{"compound": "barium strontium nickel hydride BaSr3Ni2H8", "space_group": "Amm2", "method": "r2SCAN", "formation energy [eV per atom]": -0.4}
{"compound": "Pd2Au2Cu intermetallic", "space_group": "C2/m", "system": "(110) surface plane, 14.1 Å thin film", "method": "r2SCAN", "mean distance to the nearest neighbour [Å]": 2.674, "distance between the film's outermost nuclei [Å]": 13.35, "shortest distance between two atoms [Å]": 2.558}
{"compound": "manganese aluminum silicide MnAlSi", "space_group": "P4/nmm", "system": "(100) surface plane, 9.5 Å thin film", "method": "optB86b-vdW", "density of states within about 0.2 eV of the Fermi level [states/eV per atom]": 0.570, "spin polarisation near the Fermi level [%]": -14.96, "largest spin moment on one atom [μB]": 2.274}
{"compound": "titanium platinum germanide Ti2Pt9Ge", "space_group": "P4/mmm", "system": "neutral oxygen interstitial, 24 atoms/cell", "method": "r2SCAN", "density of states within about 0.4 eV of the Fermi level [states/eV per atom]": 0.554}
{"compound": "Ti2CuAl4", "space_group": "R3m", "system": "(11-20) surface, 4.2 Å film", "method": "WC", "remark": "doubtful: the cells may differ in a second way, such as a distortion that only some of them made, so their differences needn't come from the stated change", "density of states within about 0.2 eV of the Fermi level [states/eV per atom]": 1.002}
{"compound": "CuAsO4", "space_group": "C2/c", "system": "nitrogen-on-oxygen substitution (site 2 of 2), 6.25% N doping", "method": "PBEsol", "net spin moment of the cell [μB]": 1, "largest spin moment on one atom [μB]": 0.626}
{"compound": "yttrium selenide Y3Se2", "space_group": "R-3c", "method": "HSE06", "density of states within about 0.2 eV of the Fermi level [states/eV per atom]": 0.613}
{"compound": "LuPb2 intermetallic", "space_group": "I4/mmm", "method": "SevenNet-0 (machine-learned potential)", "remark": "doubtful: it relaxed to a cell whose proportions differ from the given one's by over 8%", "formation energy [eV per atom]": -0.2}
{"compound": "Rh4Pt5Zn intermetallic", "space_group": "P4/mmm", "system": "(101) surface plane, 5.4 Å thin film", "method": "HSE06", "calculated band gap [eV]": 0.0}
{"compound": "GaSBr", "space_group": "Pmn21", "system": "Pb substituting for Ga, 1 in 8", "method": "r²SCAN+D3(BJ)", "substitution energy [eV]": 1.9}
{"compound": "niobium titanium molybdenum carbide Nb2TiMoC4", "space_group": "I-4m2", "system": "silver-on-molybdenum substitution, site fraction 1/4", "method": "OFR2", "density of states within about 0.4 eV of the Fermi level [states/eV per atom]": 0.422}
{"compound": "Mg3Rh2Zn4", "space_group": "C2/m", "system": "(100) surface, 8.3 Å film", "method": "r²SCAN+SOC", "work function [eV]": 3.8}
{"compound": "cesium thallium vanadium selenide Cs2TlVSe4", "space_group": "I-42m", "system": "(100) surface plane, 8.4 Å thin film", "method": "HSE06", "calculated smallest direct gap [eV]": 2.508}
{"compound": "Ra2GeO4", "space_group": "I4/mmm", "system": "(001) surface, 13.3 Å film", "method": "PET-MAD-S 1.6 (machine-learned potential)", "surface energy [J/m²]": 0.3}
{"compound": "CdIn4P4S", "space_group": "R3m", "system": "aluminum-on-indium substitution (site 4 of 4), site fraction 1/16", "method": "r2SCAN", "substitution energy [eV]": -0.6}
{"compound": "Hf3B2Bi", "space_group": "P63/mmc", "system": "neutral vacancy on the boron sublattice, 36 atoms/cell", "method": "r2SCAN", "mean outward shift of the defect site's first shell of neighbours [Å]": 0.071, "largest shift of a host atom [Å]": 0.079}